## RbNaAl$_{2}$(CN$_{2}$)$_{4}$ [P2$_{1}$2$_{1}$2]
r2SCAN results
calculated energy gap: 3.76 eV

## Zn$_{4}$GeO$_{6}$ [I-42d]
HSE06 results
calculated E$_{g}$^dir: 3.30 eV
calculated SOC-corrected band gap: 3.29 eV
calculated density: 5.13 g cm⁻³
energy above the convex hull of competing phases: 51 meV per atom

## MgZr$_{3}$N$_{2}$Cl$_{6}$ [P3m1]
vdW-DF-cx results
average volume per atom: 19.8 Å^3/atom

## Na$_{6}$LaBi$_{3}$ [R-3m]
HSE06 results
calculated energy gap: 0.70 eV